First-principles data

formula  symmetry  system  theory  remark  result
alpha-HfNBr  -  neutral Br-site vacancy ($\mathrm{V_{Br}}$), calculated in a cell of 24 atoms  PBE+D3(BJ)  -  net spin magnetic moment per cell 1 μ_B; max. atomic spin moment m$_s$ 0.057 μ_B
CdAs$_2$O$_6$  P$\bar{3}$1m  neutral As-site vacancy ($\mathrm{V_{As}}$), calculated in a cell of 27 atoms  DFT-PBEsol  -  net spin magnetic moment per cell 5 μ_B; max. atomic spin moment m$_s$ 0.552 μ_B
KFe$_2$As$_2$  I4/mmm  neutral As-site vacancy ($\mathrm{V_{As}}$), calculated in a cell of 25 atoms  DFT (LDA)  doubtful  net spin magnetic moment per cell 6.904 μ_B
VCl$_3$  -  Mg incorporated on the vanadium sublattice ($\mathrm{Mg_{V}}$) in a sheet, x_Mg = 12.5%  DFT-PBE  -  net spin magnetic moment per cell 13 μ_B; max. atomic spin moment m$_s$ 1.775 μ_B
Ca$_2$AsCl  P3m1  neutral Cl-site vacancy ($\mathrm{V_{Cl}}$), calculated in a cell of 36 atoms  DFT-PBEsol  -  net spin magnetic moment per cell 1 μ_B; max. atomic spin moment m$_s$ 0.027 μ_B
NiO$_8$ICl  R3  N incorporated on the O sublattice ($\mathrm{N_{O}}$) (site 2 of 4), substitution level 1/24  DFT (LDA)  -  net spin magnetic moment per cell 7 μ_B; max. atomic spin moment m$_s$ 1.548 μ_B
Pb2ZrTiO6  I4mm  N substituting for O (next to 1 Zr), 1 in 18  DFT-r2SCAN  -  net spin magnetic moment per cell 1.001 μ_B; max. atomic spin moment m$_s$ 0.577 μ_B
FePS3  -  neutral Fe vacancy in a sheet, 30-atom cell  DFT-PBEsol  -  net spin magnetic moment per cell 2 μ_B; max. atomic spin moment m$_s$ 0.438 μ_B
full-Heusler NbFe2Al  Fm-3m  neutral Nb-on-Al antisite, 32-atom cell  LAK  doubtful: the moment doesn't fit the electron count, so bands are partly filled on this k-mesh  net spin magnetic moment per cell 29.64 μ_B; max. atomic spin moment m$_s$ 2.552 μ_B
Mg$_2$CdZnTe$_4$  P3m1  Sb incorporated on the Cd sublattice ($\mathrm{Sb_{Cd}}$), substitution level 1/4  HSE06+D3(BJ)  -  net spin magnetic moment per cell 0.999 μ_B; max. atomic spin moment m$_s$ 0.295 μ_B
Nb$_3$VC$_2$N$_2$  P$\bar{6}$m2  Bi incorporated on the Nb sublattice ($\mathrm{Bi_{Nb}}$) (next to 3 C and 2 N), x_Bi = 16.7%  DFT (LDA)  doubtful  net spin magnetic moment per cell 0.010 μ_B; max. atomic spin moment m$_s$ 0.007 μ_B
Na$_3$BN$_2$  P2$_1$/c  neutral B-site vacancy ($\mathrm{V_{B}}$), calculated in a cell of 24 atoms  TPSS  -  net spin magnetic moment per cell 1 μ_B
AlBNP  P3m1  neutral B-site vacancy ($\mathrm{V_{B}}$), calculated in a cell of 36 atoms  PBE+D3  doubtful  net spin magnetic moment per cell 0.000 μ_B; max. atomic spin moment m$_s$ 0.000 μ_B
BaSrTi$_2$O$_6$  Pmm2  F incorporated on the O sublattice ($\mathrm{F_{O}}$) (site 2 of 4), x_F = 16.7%  DFT-PBEsol  doubtful  net spin magnetic moment per cell 0.440 μ_B; max. atomic spin moment m$_s$ 0.206 μ_B
GaAl$_5$P$_6$  Cm  neutral P-site vacancy ($\mathrm{V_{P}}$) (site 5 of 6), calculated in a cell of 36 atoms  DFT-PBEsol  doubtful  net spin magnetic moment per cell 0.233 μ_B; max. atomic spin moment m$_s$ 0.057 μ_B
CdGa$_2$GeN$_4$  I$\bar{4}$  neutral antisite Ga on the Ge sublattice ($\mathrm{Ga_{Ge}}$), calculated in a cell of 32 atoms  DFT-PBEsol  doubtful  net spin magnetic moment per cell 0.235 μ_B; max. atomic spin moment m$_s$ 0.023 μ_B